[r2SCAN] CaPt4Zn4 in P42/nmc: average Ca Bader charge = 1.50 e, average Pt Bader charge = -0.82 e, average Zn Bader charge = 0.44 e
[r2SCAN] BaPdRhO6 in P312: average Ba Bader charge = 1.71 e, average Pd Bader charge = 1.57 e, average Rh Bader charge = 1.93 e, average O Bader charge = -0.87 e